Computed values

plumbous hydroxide [Fdd2] was studied in r2SCAN+rVV10 (remark: without LO-TO splitting), where its highest Γ-point phonon frequency equals 3552 cm^-1.